First-principles data

## InAlO3(11-20) surface in #161, 7.8 Å film
PBE results
average nearest-neighbor distance: 1.914 Å
z_max − z_min of the slab's atomic positions: 7.105 Å
minimum distance between any two atoms: 1.811 Å

## Mo2SSe3 in #8, 2D sheet, 3 layers
PBE+D3(BJ) results
remark: doubtful
electron band mass: 0.70 m_0

## t-zirconium dioxide(100) surface, 10.8 Å film
LDA results
remark: doubtful: it includes the strain energy of another functional's geometry
surface formation energy: 1.44 J m-2
lab value: ZrO2 (tetragonal, P42/nmc): mean surface energy 0.9 J/m² (nanostructure, surface enthalpy, nanocrystalline samples, area from XRD crystallite size, oxide melt solution calorimetry)

## HfZr3C2Si2 in Pm
r2SCAN results
heat of formation: -0.49 eV atom⁻¹